[PBE+D3(BJ)] trigonal TaWS₂Se₂ (P3m1, #156), Br substituting for Se (next to 3 W), 1 in 8: a-axis length = 3.285 Å, lattice parameter c = 12.23 Å, mean distance between the dopant and its 3 nearest neighbours = 2.601 Å, per-atom volume change ΔV/V0 = -1.309 %
[PBE] rhombohedral In₃GaPAs₃ (R3m, #160): a-axis length = 4.261 Å, lattice parameter c = 41.86 Å
[PBE] orthorhombic HfTaSi (Fmmm, #69): a-axis length = 5.157 Å, lattice parameter b = 8.829 Å, lattice parameter c = 9.126 Å, crystal density = 12.39 g cm⁻³, nearest-neighbor distance averaged over all atoms = 2.668 Å, minimum nearest-neighbour distance = 2.578 Å
[PBEsol] cubic barium stannate (Pm3̄m, #221), Sr substituting for Ba, 1 in 8: a-axis length = 4.117 Å, mean distance between the dopant and its 12 nearest neighbours = 2.881 Å, per-atom volume change ΔV/V0 = -0.550 %